Calculated properties

AuCu3V4O12 [R-3] / PBE+U / V/N 10 Å^3/atom
RuCo₃NiSi₁₀ [Cm], at 8 GPa / r²SCAN / V/N 13 Å^3/atom